* InGaZnO4 (P2/m), Si(Ga)–F(i) pair, Ga and Zn ordered in rows, charge +1, spin 1/2, about C1 symmetry, nucleus: Zn with 5 O at 1.95 to 2.17 Å, 2.0 Å from the atom with the most spin: PBEsol on HSE06 geometries (remark: a lower, rearranged state exists; the isotropic part lacks core polarization) isotropic part of the zinc-67 hyperfine coupling -16.2 MHz, Zn-67 anisotropic HFCC A_dip (A∥ = A_iso + 2A_dip) 1.31 MHz